Computed values

| Crystal | System | Theory | Remark | Result |
|---|---|---|---|---|
| adsorbate-free Si(001)-(2×1) | reaction SiH3CH3(g) → SiH2CH3* + H* (dissociative adsorption) at facing atoms of two dimer rows (bare Si and bare Si), 2.36 nm² cell | r2SCAN+rVV10 | a state with two lone dangling bonds may have a lower, spin-polarized form | Si-Si internuclear distance across the new bond in the optimized product structure 2.34 angstrom; H-Si bond length of the newly formed bond in the product 1.49 angstrom |
| otherwise H-terminated 4H-SiC(000-1) with bilayer steps | reaction SiCl2(g) → SiCl2* (addition to dangling bonds; the Si atom bridges the two sites) at an atom of a step's edge and a top atom bonded to it (bare Si and bare C), 2.62 nm² cell | r2SCAN+rVV10 | - | Si-Si internuclear distance across the new bond in the optimized product structure 2.28 angstrom; Si-C bond length of the newly formed bond in the product 1.85 angstrom |
| H-terminated Si0.75Ge0.25(001)-(2×1) apart from the reaction site, pseudomorphically strained to Si (−1.0%) | reaction Si2H6(g) → SiH3* + SiH3* (dissociative adsorption; SiH3 goes to the Si atom and SiH3 to the Ge atom) at the two atoms of one dimer (bare Si and bare Ge), 2.36 nm² cell | r2SCAN+rVV10 | one random arrangement of the alloy | Si-Si internuclear distance across the new bond in the optimized product structure 2.33 angstrom; Si-Ge bond length of the newly formed bond in the product 2.37 angstrom |
| Si(001) 2×1 surface, H-terminated away from the reaction site, with one Sb atom immediately beneath the site | reaction Si2H6(g) → SiH3* + SiH3* (dissociative adsorption) at the two atoms of one dimer (bare Si and bare Si), 2.36 nm² cell | r2SCAN+rVV10 | - | product r(Si–Si), min of 2 new bonds 2.33 angstrom; d(Si–Si) in the product, longer of two new bonds 2.34 angstrom |